Crystal & Space group & Case & Method & Remark & Result \\
\hline
monoclinic Ga$_{2}$O$_{3}$ & - & Al incorporated on the Ga sublattice paired with F incorporated on the O sublattice, charge +1, on the Ga site with 6 O at 1.94 to 2.07 Å and the O site with 3 Ga at 1.84 to 1.94 Å, atom: F with 2 Ga at 1.95 to 2.25 Å and 1 Al at 2.02 Å, part of the defect & r2SCAN meta-GGA & - & Bader charge of F (ground state) -0.83 e \\
N_O in amorphous In-Ga oxide (In:Ga = 3:1) & - & O site, first coordination shell in the undefected structure: 2 Ga (1.81, 1.99 Å) + 1 In (2.10 Å) & HISS & a learned potential made the glass; not checked against measurements, and a related check on crystals missed; a single hole may be bound too weakly; one site in one model & transition level below conduction band (+1/0) 0.43 eV; transition level above valence band (+1/0) 2.79 eV \\
Si DB backed by three C atoms near the 4H-SiC(0001)/Al$_{2}$O$_{3}$ interface & - & 0.8 Å into the 4H-SiC from interface 1, the Si face, (0001), of 4H-SiC against Al2O3, total charge 0, reaction: Si• + H2O → Si-OH + H & r2SCAN meta-GGA & one path at one site in one model; an end point may not be fully relaxed; the path dips below its end; more than one step, with one saddle converged; only H's modes are counted, with one too many at the saddle; not checked against measurements & zero-point correction to the forward barrier (with hydrogen) -0.010 eV; zero-point correction to the forward barrier (with deuterium) -0.007 eV; zero-point correction to the reverse barrier (with hydrogen) 0.258 eV; zero-point correction to the reverse barrier (with deuterium) 0.183 eV; zero-point correction to the reaction energy (with hydrogen) -0.268 eV; zero-point correction to the reaction energy (with deuterium) -0.190 eV \\
*CCCCHO + *O → *CCCCO + *OH on Ru(10$\bar{1}$1) & - & - & RPBE//rev-vdW-DF2 & - & activation barrier from the separately adsorbed reactants 1.89 eV \\
the gas-phase dissociative ionization e⁻ + HfCl2(OMe) → HfCl(OMe)⁺ + Cl + 2 e⁻ & - & - & r2SCAN-D4//ωB97X-D3(BJ) & not checked against measurements & thermochemical threshold energy at 0 K 12.03 eV \\
chlorine substituting for oxygen in amorphous InGaZnO$_{4}$ with a low density of 5.24 g/cm³ & - & site: O, original coordination: 2 Ga (1.81, 1.86 Å) + 1 Zn (2.00 Å), Fermi level: CBM, reference states: ½Cl$_{2}$ and ½O$_{2}$ & HSE06 (relaxed in HSE06) & a learned potential made the glass; not checked against measurements; one site in one model & formation energy (charge +1) 1.69 eV \\
rupture by HF in an aqueous medium of the silicon-silicon bond in the SiH$_{2}$(OH)-Si(SiH$_{3}$)(GeH$_{3}$)$_{2}$ cluster used to model SiGe & - & plus 3 explicit H2O, etchant conc. 1 M, proceeding associatively & PBE0-D3(BJ)/SMD//B3LYP-D4 & this method missed its lab check; the change with temperature is unreliable & log10 of the Eyring rate per bond in s⁻¹ (80 °C, 1 mol/L of etchant) 1.5 \\
AlCo & Pm$\bar{3}$m & B bound to the Co vacancy, B neighbouring 8 Al and 6 Co, vacancy creation included, B from B$_{2}$H$_{6}$ precursor giving off H$_{2}$, Co removed to its elemental phase & r2SCAN+rVV10 on rescaled r2SCAN geometries & not checked against measurements; run without spin, though r2SCAN would give the crystal moments & solution energy (without zero-point energy) 3.03 eV; solution energy (with zero-point energy from r2SCAN) 2.64 eV \\
beta-Si3N4 & P63/m & N on Si's site, charge 0, C1 symmetry, local vibrational mode: the 2nd highest of 3 found about its light atoms, in a phonon gap & PBEsol at r2SCAN's lattice & its lab check passed, but had no case like this; further local modes may be missing & harmonic wavenumber 786 cm-1 \\
a regular Si-Si bond with added S near the interface of SiO2 on Si(001) (model 2) & - & 1.9 Å into the Si from interface 1 & HSE06 hybrid DFT & one site in one model & net spin moment (charge state +1) 1 μB; length of the S atom's shortest bond, to Si (charge state +1) 2.178 Å; intrinsic atomic orbital (IAO) charge of the S atom (charge state +1) -0.21 e; largest Hirshfeld spin of one atom, on Si (charge state +1) 0.44 μB \\
B4 OZn & - & O monovacancy, charge +1, spin 1/2, about C3v symmetry, nucleus: Zn with 4 O at 1.96 to 1.97 Å, 3.25 Å from the atom with the most spin & PBEsol on HSE06 geometries & this charge is never the stable one; the isotropic part lacks core polarization & isotropic ⁶⁷Zn hyperfine coupling a -3.61 MHz; axial ⁶⁷Zn hyperfine coupling b (A∥ = a + 2b) 0.08 MHz \\
reaction RhCp(CO)* → Rh(CO)* + (Cp)* on Si-terminated MnP-type RhSi(011) (axes b < a < c) & - & - & rev-vdW-DF2 & a much lower path may exist; DFT didn't follow the whole path & Rh-C distance in the transition state (breaking bond) 2.11 Å; magnitude of the transition state's imaginary frequency (rigid slab) 188 cm-1; net Bader charge on the adsorbate in the transition state -1.24 e; zero-point correction to the forward barrier -0.08 eV \\
bare, unpassivated (10$\bar{1}$0) AlN & - & Cl atom (bonded to Mo) of intact adsorbed MoO2Cl2, surface coverage 1.08 nm⁻² & r2SCAN ΔSCF on r2SCAN+rVV10 geometries & its lab check passed, but had no case like this; partly dissociated, with a bond stretched by over 18%; at best metastable, as a reacted form is lower; less sure, as electrons probably drifted into a level that the hole pulls down & core-level Cl 2p3/2 binding energy (from the vacuum level of the adsorbate-free surface, calibrated to one measured line) 204.11 eV \\
clean monoclinic ZrO$_{2}$($\bar{1}$11) slab & - & Cl atom (in Cl3Si; bonded to Si, and to Zr of the surface; one of 2 alike) of reacted SiCl4 (split into Cl3Si (on O and Zr) and Cl (on Zr)), surface coverage 0.75 nm⁻² & HSE06 ΔSCF on r2SCAN+rVV10 geometries & its lab check passed, but had no case like this; other products may be lower & core-level Cl 2p3/2 binding energy (from the vacuum level of the adsorbate-free surface, calibrated to one measured line) 205.63 eV \\
intermediate in the gas-phase ligand metathesis NbI5 + AlCl3 → NbClI4 + AlCl2I & - & total spin 0, having both the existing and the new bonds & ωB97M-V//ωB97X-D3(BJ) & not checked against measurements & enthalpy at 298 K relative to the separated reactants -88.8 kJ/mol \\
gas-phase dissociative electron attachment e⁻ + CH3CO → CMe + O⁻ & - & parent molecule: acetyl radical & r2SCAN-D4//ωB97X-D3(BJ) & not checked against measurements & thermochemical threshold energy at 0 K 6.45 eV \\
bare W(110) & - & reaction Ru(EtCp)2 → C14H17Ru* + H* (by C-H scission; Ru(EtCp)2 = bis(ethylcyclopentadienyl)ruthenium) at a full inhibitor layer of bis(dimethylamino)dimethylsilane (bound by SiMe2(NMe2)2 → SiC4H12N* + C2H6N*; 1.3 per nm²), 1.48 nm² cell & r2SCAN+rVV10 & not checked against measurements; the inhibitors move aside, over an unknown barrier & reaction energy (from the separated reactants to the adsorbed products) -0.47 eV \\
Al(C2H5)2Cp adsorbed on Al-terminated Al3Ti(110) & - & - & rev-vdW-DF2 & this method missed its lab check on binding energies & harmonic free energy of adsorption at 10 Pa (200 °C) 0.33 eV; harmonic free energy of adsorption at 10 Pa (300 °C) 0.62 eV; harmonic free energy of adsorption at 10 Pa (400 °C) 0.91 eV \\
Au_5 on clean W-terminated WC(0001) & - & before reaction with the surface & RPBE & the same calculation in r2SCAN+rVV10 missed its lab check; a larger cell may hold a lower, longer shape & energy of the heaped or upright form less the flat-lying form 0.30 eV \\
amorphous HfO$_{2}$ film on a monolayer of MoS$_{2}$ & - & O atom (bonded to 5 Hf at 2.13 to 2.79 Å; 2.3 Å from the defect's centre; 6.1 Å into the amorphous HfO2 from the interface) at an O vacancy (charge +2; 6.1 Å into the amorphous HfO2 from the interface) in a stack & HSE06 on HSE06+D3(BJ) geometries & one small model of the interface; includes a wider rearrangement of the stack & intrinsic-atomic-orbital (IAO) charge of O (ground state) -0.83 e \\
single Rh atom on free-standing ML 1H-MoSe$_{2}$ with a pair of nearest-neighbour vacant Se columns & - & - & RPBE on r2SCAN+rVV10 geometries & not checked against measurements; leaving the opening costs more & barrier to pass through the sheet from where it lands 0.36 eV \\
3-atom Mo cluster on hydroxylated monoclinic HfO2(-111), with 2.3 terminal OH and 2.3 bridging OH per nm² & - & before reaction with the surface & rev-vdW-DF2 & the same calculation in r2SCAN+rVV10 missed its lab check; may include a change of the surface itself & energy of the heaped or upright form less the flat-lying form 0.53 eV \\
H-adsorbed fcc Ir(110), 1 H atom per simulation cell & - & slab supercell with a 125 Å² surface area per side & PBEsol + Boltzmann transport & the same calculation in r2SCAN missed its lab check & diffuseness 1 - p of electron scattering (share of drift momentum lost, 0 if specular) 0.525; added resistivity times thickness per surface of a thick film (averaged over current directions) 3.65 μΩ cm nm; added resistivity times thickness per surface of a thick film (current along [1-10]) 2.73 μΩ cm nm; added resistivity times thickness per surface of a thick film (current along [001]) 4.57 μΩ cm nm; diffuse-scattering cross-section per defect 4.6 Å²; rise in resistivity times thickness over the clean surface's, scaled to one defect per nm² 0.32 μΩ cm nm \\
PZr & Fm$\bar{3}$m & r2SCAN-relaxed structure & r2SCAN with spin–orbit coupling + Boltzmann transport with a constant mean free path & not checked against measurements & transverse orbital magnetoresistance Δρ/ρ (averaged over three axes, with field times mean free path at 100 T nm) 0.34 %; transverse orbital magnetoresistance Δρ/ρ (averaged over three axes, with field times mean free path at 1000 T nm) 12 %; longitudinal orbital magnetoresistance Δρ/ρ (averaged over three axes, with field times mean free path at 100 T nm) 0.13 %; longitudinal orbital magnetoresistance Δρ/ρ (averaged over three axes, with field times mean free path at 1000 T nm) 2.8 % \\